{"formula": "ZrO₂:La (Pca2₁, 12.5% cation-site substitution, 3.12% of O sites vacant for charge balance)", "case": "εxx = εyy = 0% referred to the polar phase's (001) plane, this phase's own lowest-energy orientation, one SQS realization, Zr₂₈La₄O₆₂", "xc": "GGA-PBEsol", "remark": "not checked against measurements; the best-oriented polar phase is strongly distorted", "shortest edge of the pseudocubic cell [Å]": 5.127, "middle edge of the pseudocubic cell [Å]": 5.181, "longest edge of the pseudocubic cell [Å]": 5.257}
{"formula": "vacant O site near the boundary between HfO₂/SiO₂ and a Si₀.₅Ge₀.₅(001) layer constrained to the in-plane Si lattice constant", "case": "0.3 Å into the Si0.5Ge0.5 from interface 1, the upper (001) face of Si0.5Ge0.5 against SiO2, total charge 0, reaction: Si-Si + H2O → Si-OH + H-Si", "xc": "HISS + transition-state theory with a kT/h prefactor", "remark": "one path at one site in one model; the molecule starts bonded to another atom; not checked against measurements", "log10 of the zero-point-corrected forward rate per second (at 125 °C)": -29.6, "log10 of the zero-point-corrected forward rate per second (at 400 °C)": -12.0}